Calculations on hexagonal diamond (carbon) with WC yield a stiffness matrix element C44 of 442.2 GPa, a Hill-averaged Poisson ratio of 0.073, a speed of sound (longitudinal, polycrystalline) of 17.94 km s⁻¹, a polycrystalline shear wave velocity of 12.18 km s⁻¹ and an elastic Debye temperature θD of 2204 K. Measurements on C (cubic, Fd-3m) find a transverse speed of sound of 12.31 km/s (298 K, quasi-isotropic). Measurements on C (diamond) find a Debye temperature of 2230 K (low temperature limit). Measurements on C (diamond, Fd-3m) find a Poisson's ratio of 0.07 (indenter) and a longitudinal speed of sound of 18200 m/s, or 18.2 km/s (natural diamond).
Calculations on a neutral Se vacancy (VSe) in a sheet of Sb₂SSeTe (35-atom cell) with DFT-HSE06 (remark: doubtful) yield an ionization potential (IP) of 5.31 eV.
Calculations on the (100) facet of tin dioxide (SnO₂) [P4₂/nmc, tetragonal] (14.4 Å film) with rigid-ion Morse (force field) yield a surface energy γ of 1.80 J/m².
Calculations on a Sb substitutional (SbP) in a sheet of phosphorus (P) (under +0.8% of biaxial strain in its plane, 12.5% Sb) with PBE+D3 (remark: doubtful) yield an EA of 3.83 eV.